We ran HSE06+D3 on S (space group Cmcm) (under 4.5 GPa) and found that its longest S bond length in the first coordination shell is 1.854 Å and its volume strain ε_V is -21.82 %.
We ran r2SCAN on In2BiS4 (space group Imma) (uniaxial [010] strain of +4.5%) and found that its longest S bond length in the first coordination shell is 2.839 Å and its average strain perpendicular to the loading direction is -2.112 %.
We ran r2SCAN+D3(BJ) on C4N5S3 (space group P-1) (under 3 GPa) and found that its longest S bond length in the first coordination shell is 1.719 Å and its volume strain ε_V is -11.28 %.
When Sn5STe4 (space group Imm2) (under 2 GPa) is calculated with PBEsol, the longest S bond length in the first coordination shell is 2.835 Å and the volume strain ε_V is -4.261 %.